Simulation summary

Within PBEsol, a neutral Al-site vacancy (V$_{\mathrm{Al}}$) (site 3 of 5) in Ti$_3$CoAl$_8$ (space group P2/m) (24-site supercell) is found to have a density of electronic states g(E) within roughly 0.4 eV on either side of the Fermi level of 0.571 states/eV per atom. Within r2SCAN+D3(BJ)-ATM, Ca$_2$CuO$_3$ (space group Immm) is found to have a density of electronic states g(E) within roughly 0.4 eV on either side of the Fermi level of 0.127 states/eV per atom. Within r2SCAN+SOC, BaPd$_4$BiP$_2$ (space group P4/mmm) is found to have a density of electronic states g(E) within roughly 0.4 eV on either side of the Fermi level of 0.599 states/eV per atom. A neutral Ta-site vacancy (V$_{\mathrm{Ta}}$) (next to 4 Al, 4 Ru and 4 Ta) in Ta$_3$Ru$_2$Al (space group P4/mmm) (24-site supercell) was studied in SOGGA, where its density of electronic states g(E) within roughly 0.4 eV on either side of the Fermi level equals 0.707 states/eV per atom.